DFT results

r²SCAN run on BaIn2O4 (Fd-3m), at 1.5 GPa finished: lowest optical phonon frequency at Γ (imaginary shown as negative) = 98.47 cm^-1, ⟨ε∞⟩ = 4.011, orientationally averaged refractive index in the long-wavelength limit = 2.003, optical anisotropy Δn (ne − no) = 0.000
SevenNet-l3i5 (machine-learned potential) run on Mg₂La (Fd3̄m, no. 227) finished: lowest optical phonon frequency at Γ (imaginary shown as negative) = 20.04 cm^-1